An O atom (bonded to 4 In; 3.88 Å from the defect) at an O vacancy (charge +2; the missing O was bonded to 3 In and 1 Ga; nearest metals Ga at 2.2 Å, In at 2.3 Å, In at 2.8 Å and Ga at 3.9 Å) in amorphous In-Ga-Zn oxide (In:Ga:Zn = 10:1:1) was studied in r²SCAN (remark: not checked against measurements; a learned potential made the glass; includes a lasting rearrangement of the glass; without the cell's charged background, about 0.2 eV higher per unit of positive charge; with the core hole its sign may differ), where its initial-state O 1s core-level binding energy shift relative to the O average in the defect-free film equals 0.27 eV and its defect-induced initial-state shift in the O 1s binding energy of the same atom equals 0.16 eV.
Within r²SCAN, an O atom (of a hydroxyl; neighbours In at 2.16 Å (which has 5 O), In at 2.21 Å (6 O); H at 0.971 Å; 0.97 Å from the defect) at interstitial H (charge -1; as a hydroxyl; nearest metals In at 2.8 Å, In at 2.9 Å, Ga at 2.9 Å, In at 3.0 Å and In at 3.1 Å) in amorphous In-Ga oxide (In:Ga = 2:1) (remark: not checked against measurements; a learned potential made the glass; metals trap two of the electrons, and in HSE06 such forms are almost never as stable as charge +1; includes a lasting rearrangement of the glass; without the cell's charged background, about 0.2 eV higher per unit of positive charge; with the core hole its sign may differ) is found to have an initial-state O 1s core-level binding energy shift relative to the O average in the defect-free film of 0.80 eV and a defect-induced initial-state shift in the O 1s binding energy of the same atom of 0.92 eV.
Within r²SCAN, an O atom (bonded to 1 In, 1 Ga and 1 Zn; 3.03 Å from the defect) at interstitial H (charge -1; as a hydroxyl; nearest metals Zn at 2.4 Å, In at 2.7 Å, In at 2.8 Å, In at 2.8 Å and Ga at 3.4 Å) in amorphous multicomponent oxide with In, Ga and Zn cations in a mole ratio of 4:2:3 (remark: not checked against measurements; a learned potential made the glass; it may ionize in a larger cell; metals trap two of the electrons, and in HSE06 such forms are almost never as stable as charge +1; includes a lasting rearrangement of the glass; without the cell's charged background, about 0.2 eV higher per unit of positive charge; with the core hole its sign may differ) is found to have an initial-state O 1s core-level binding energy shift relative to the O average in the defect-free film of 0.27 eV and a defect-induced initial-state shift in the O 1s binding energy of the same atom of 0.11 eV.
An O atom (bonded to 2 Ga and 1 Zn; 3.17 Å from the defect) at an O vacancy (charge 0; the missing O was bonded to 2 Ga and 1 Zn; nearest metals Ga at 1.4 Å, Zn at 1.7 Å, Ga at 1.8 Å, Zn at 3.3 Å and Ga at 3.5 Å) in Ga-Zn-O in the amorphous phase (Ga:Zn at. ratio 2:1) was studied in r²SCAN (remark: not checked against measurements; a learned potential made the glass; with the core hole its sign may differ), where its initial-state O 1s core-level binding energy shift relative to the O average in the defect-free film equals -0.11 eV and its defect-induced initial-state shift in the O 1s binding energy of the same atom equals 0.14 eV.
Within r²SCAN, an O atom (bonded to 2 In and 2 Zn; 2.97 Å from the defect) at an O vacancy (charge 0; the missing O was bonded to 1 In, 1 Ga and 1 Zn; nearest metals Ga at 1.7 Å, Zn at 1.7 Å, In at 2.2 Å, In at 3.0 Å and Zn at 3.3 Å) in amorphous multicomponent oxide with In, Ga and Zn cations in a mole ratio of 2:1:3 (remark: not checked against measurements; a learned potential made the glass; with the core hole its sign may differ) is found to have an initial-state O 1s core-level binding energy shift relative to the O average in the defect-free film of 0.24 eV and a defect-induced initial-state shift in the O 1s binding energy of the same atom of 0.08 eV.
An O atom (bonded to 3 Ga; 2.74 Å from the defect) at interstitial H (charge -1; as H on metal; nearest metals Ga at 1.7 Å, Ga at 1.9 Å, Ga at 2.8 Å, Ga at 3.2 Å and Ga at 3.3 Å) in amorphous-phase Ga2O3 was studied in r²SCAN (remark: not checked against measurements; a learned potential made the glass; usually not the lowest form at this charge; without the cell's charged background, about 0.2 eV higher per unit of positive charge; with the core hole its sign may differ), where its initial-state O 1s core-level binding energy shift relative to the O average in the defect-free film equals 0.10 eV and its defect-induced initial-state shift in the O 1s binding energy of the same atom equals -0.33 eV.
Within r²SCAN, an O atom (bonded to 2 In and 1 Zn; 3.10 Å from the defect) at an O vacancy holding two H (charge 0; as two H on metals; the missing O was bonded to 3 In and 1 Ga; nearest metals Ga at 1.9 Å, In at 2.3 Å, In at 2.4 Å, In at 2.8 Å and Zn at 3.3 Å) in a-InGaZnO4 at a low density of 5.53 g/cm³ (remark: not checked against measurements; a learned potential made the glass; includes a lasting rearrangement of the glass; with the core hole its sign may differ) is found to have an initial-state O 1s core-level binding energy shift relative to the O average in the defect-free film of -0.27 eV and a defect-induced initial-state shift in the O 1s binding energy of the same atom of -0.01 eV.
An O atom (bonded to 1 In, 2 Ga and 1 Zn; 3.52 Å from the defect) at interstitial H (charge +1; as a hydroxyl; nearest metals Ga at 2.4 Å, Zn at 2.4 Å, Ga at 2.9 Å, Zn at 3.0 Å and In at 3.3 Å) in amorphous multicomponent oxide with In, Ga and Zn cations in a mole ratio of 2:1:2 was studied in r²SCAN (remark: not checked against measurements; a learned potential made the glass; without the cell's charged background, about 0.2 eV higher per unit of positive charge; with the core hole its sign may differ), where its initial-state O 1s core-level binding energy shift relative to the O average in the defect-free film equals 0.53 eV and its defect-induced initial-state shift in the O 1s binding energy of the same atom equals -0.01 eV.
An O atom (bonded to 2 Ga and 2 Zn; 3.12 Å from the defect) at interstitial H (charge -1; as H on metal; nearest metals Zn at 1.6 Å, Zn at 2.2 Å, Zn at 2.4 Å, Zn at 2.8 Å and Ga at 2.8 Å) in Ga-Zn-O in the amorphous phase (Ga:Zn at. ratio 1:1) was studied in r²SCAN (remark: not checked against measurements; a learned potential made the glass; usually not the lowest form at this charge; includes a lasting rearrangement of the glass; without the cell's charged background, about 0.2 eV higher per unit of positive charge; with the core hole its sign may differ), where its initial-state O 1s core-level binding energy shift relative to the O average in the defect-free film equals 0.73 eV and its defect-induced initial-state shift in the O 1s binding energy of the same atom equals -0.05 eV.
Within r²SCAN, an O atom (bonded to 2 Ga and 1 Zn; 3.18 Å from the defect) at an O vacancy holding one H (charge +1; as H on metal; the missing O was bonded to 2 Ga and 1 Zn; nearest metals Ga at 1.7 Å, Zn at 2.1 Å, Ga at 2.4 Å, Zn at 3.5 Å and Zn at 3.6 Å) in amorphous multicomponent oxide with In, Ga and Zn cations in a mole ratio of 1:1:2 (remark: not checked against measurements; a learned potential made the glass; without the cell's charged background, about 0.2 eV higher per unit of positive charge; with the core hole its sign may differ) is found to have an initial-state O 1s core-level binding energy shift relative to the O average in the defect-free film of 0.35 eV and a defect-induced initial-state shift in the O 1s binding energy of the same atom of 0.03 eV.
Within r²SCAN, an O atom (bonded to 3 In and 1 Zn; 3.33 Å from the defect) at interstitial H (charge -1; as H on metal; nearest metals In at 1.8 Å, In at 1.9 Å, In at 2.8 Å, Ga at 3.1 Å and In at 3.5 Å) in amorphous multicomponent oxide with In, Ga and Zn cations in a mole ratio of 5:1:6 (remark: not checked against measurements; a learned potential made the glass; usually not the lowest form at this charge; includes a lasting rearrangement of the glass; without the cell's charged background, about 0.2 eV higher per unit of positive charge; with the core hole its sign may differ) is found to have an initial-state O 1s core-level binding energy shift relative to the O average in the defect-free film of -0.31 eV and a defect-induced initial-state shift in the O 1s binding energy of the same atom of 0.01 eV.
An O atom (bonded to 3 Ga; 3.43 Å from the defect) at interstitial H (charge +1; as a hydroxyl; nearest metals Ga at 2.4 Å, Ga at 2.4 Å, Ga at 2.8 Å, Zn at 2.9 Å and Ga at 3.0 Å) in amorphous multicomponent oxide with In, Ga and Zn cations in a mole ratio of 1:4:1 was studied in r²SCAN (remark: not checked against measurements; a learned potential made the glass; without the cell's charged background, about 0.2 eV higher per unit of positive charge; with the core hole its sign may differ), where its initial-state O 1s core-level binding energy shift relative to the O average in the defect-free film equals 1.01 eV and its defect-induced initial-state shift in the O 1s binding energy of the same atom equals 0.44 eV.